Calculated properties

Within PBE, Hf4NiAs (P4/mcc) is found to have a formation enthalpy of -0.55 eV per atom.

Within SevenNet-l3i5 (machine-learned potential), Sc2GaAl3N6 (Cm) (+2% uniaxial strain along [001]) is found to have an elastic strain energy of 2.810 meV/atom and a uniaxial stress σ (positive in tension) of 3.740 GPa.

Within PBE, CrMnP2 (P-3m1) is found to have a net spin moment of 0.34 μB/atom.

Within LDA, TiHfGe2Si2 (C2) is found to have a near-Fermi-level density of states (DOS, window half-width ≈ 0.2 eV) of 0.352 states/eV per atom.

Within HSE06@PBE, SnSi7C8 (Cm) ([001]–[010] shear strain: +1.5%) is found to have a calculated Eg of 2.46 eV.

Within r2SCAN, MnCoNi6 (Pmm2) is found to have a near-Fermi-level density of states (DOS, window half-width ≈ 0.2 eV) of 0.885 states/eV per atom, a degree of spin polarisation around EF of -69.34 % and a largest atomic spin magnetic moment of 3.538 μ_B.

Ge2N2O (Cmc21) (-1.2% biaxial strain in the (100) plane) was studied in PBEsol, where its elastic strain energy equals 2.632 meV/atom, its average in-plane normal stress (+ tensile, − compressive) equals -2.125 GPa and its hole effective mass mh* harmonically averaged over directions equals 1.792 mₑ.

Within PBEsol, TaNbO5 (Pm) ((001)-plane biaxial strain: +2%) (remark: doubtful) is found to have a hole effective mass mh* harmonically averaged over directions of 2.211 mₑ and an elastic strain energy of 15.46 meV/atom.

Within PBEsol, NaCl-type LiH (-0.8% [111] uniaxial strain) is found to have an elastic strain energy of 0.253 meV/atom and a uniaxial stress σ (positive in tension) of -0.812 GPa.

Within PBEsol, NbZr2O6 (P-3m1) (+3.6% biaxial strain in the (0001) plane, other dimensions held) (remark: doubtful: the average over energy may be far from the value at the Fermi level itself, and can even change the other way) is found to have a near-Fermi-level density of states (DOS, window half-width ≈ 0.2 eV) of 0.720 states/eV per atom.

Within PET-OMat-S (machine-learned potential), MgLuIn3Zn3 (P-4m2) is found to have a G_VRH of 16.84 GPa, a modulus of elasticity (Hill average) of 45.35 GPa, a c11 of 69.04 GPa, a c12 of 42.51 GPa, a c13 of 36.06 GPa and a c33 of 75.67 GPa.

MnFe2Ni3 (C2/m) (-3% [100] uniaxial strain) was studied in PBEsol, where its volume per atom equals 10.5 Å3/atom.

Mg3SnSe2Te2 (Pmmm) (under uniaxial strain of +2.25% in the [001] direction, other dimensions fixed) was studied in r2SCAN, where its near-Fermi-level density of states (DOS, window half-width ≈ 0.2 eV) equals 0.043 states/eV per atom, its elastic strain energy equals 3.977 meV/atom and its uniaxial stress σ (positive in tension) equals 2.213 GPa.

CoZrNb2O8 (P2) was studied in PBE+U, where its formation enthalpy equals -2.97 eV per atom.

Al2NP (R3m) (-0.5% uniaxial strain along [1-100]) was studied in HSE06, where its calculated Eg equals 0.26 eV.

A sheet of NbWS4 (+1.6% biaxial strain in its plane) was studied in PBEsol, where its near-Fermi-level density of states (DOS, window half-width ≈ 0.2 eV) equals 0.408 states/eV per atom, its elastic strain energy equals 8.064 meV/atom and its average in-plane stress σ2D (+ tensile, − compressive) equals 2.593 N/m.